Calculated properties

| Formula | Space group | Case | Method | Remark | Result |
|---|---|---|---|---|---|
| B2 MgAu(1 1 0) slab | Pm3̄m, cubic | 9.2 Å slab | PBE+D3(BJ) | - | E_vac − EF 4.16 eV |
| trigonal Ti₃Sr₂BaO₉ | P3̄m1, trigonal | - | MACE-MPA-0 (machine-learned potential) | - | K0 174 GPa |
| orthorhombic HfGe₂SiO₈ | Cmmm, orthorhombic | substitutional N impurity at the O site (next to 2 Ge and 1 Hf), with 6.25% nitrogen | PBEsol | doubtful | largest atomic spin magnetic moment 0.481 Bohr magnetons |
| tetragonal CoCuBaAs₂(1 0 0) slab | I4̄m2, tetragonal | 4.1 Å slab | PW91 | - | magnetic moment 0.05 μB per atom |
| cubic Zn₃MgO₄ | Pm3̄m, cubic | - | MACE-MPA-0 (machine-learned potential) | - | volume per atom 10.1 A^3/atom |
| HfTiN | Cmmm | (010) surface, 3.8 Å film | PBE | - | E_vac − EF 3.74 eV |
| CdI2-type HfSe₂ | - | atomically thin sheet, 2-layer-thick film | LDA | - | IP 5.54 eV |
| theta-Al₂O₃(1 0 0) slab | C2/m, monoclinic | 11.6 Å slab | PBEsol | - | IP 6.92 eV |
| Pb3S2Se | I4/mmm | neutral Se vacancy, 30-atom cell | PBE | - | average nearest-neighbor outward relaxation at the defect site -0.095 Å; maximum change in position of a host atom 0.116 Å |
| ZrSnSe4 | P2/m | sheet, 2 layers | PBE+D3(BJ) | - | cleavage energy 0.41 J/m2 |
| tetragonal YTeF | P4/nmm, tetragonal | - | PBE0@PBE | - | calculated min. direct gap 1.920 eV |
| trigonal ZnCd₂MgO₄ | P3m1, trigonal | neutral vacancy on the Zn sublattice, 32-atom supercell, elemental reference states | PET-OMat-S (machine-learned potential) | - | formation enthalpy 5.50 eV |